First-principles data

product complex of the gas-phase silylation Pt(CH3)2(cod) + Si2Cl6 → Pt(SiCl3)(CH3)(cod) + SiCl3CH3, singlet; cod: 1,5-cyclooctadiene by ωB97X-D3(BJ) -> platinum–carbon distance for the bond that the reaction cleaves 5.61 Å, Pt-C Mayer bond order (bond broken by the reaction) 0.00, length of the Si-Si bond cleaved in the reaction 4.68 Å, Mayer bond index of the scissile Si–Si bond 0.00, r_Pt–Si (bond formed during the reaction) 2.28 Å, Mayer bond order of the Pt–Si bond formed in the reaction 0.95